DFT results

With HSE12s, we obtain for Cl substituting for S in WMo3S2Se6 (P-6m2) (1 in 6) a calculated widest gap near the Fermi level of 0.236 eV, a calculated gap between filled and empty levels of 0.000 eV, a net spin moment of the cell of 0.998 μB and a largest spin moment on one atom of 0.251 μB.
Calculations on Ni$_{3}$Hf$_{4}$P$_{8}$ (P-4m2) with PBEsol yield an elastic constant C33 of 245.1 GPa, an elastic constant C44 of 95.74 GPa and a Poisson's ratio (Hill average) of 0.284.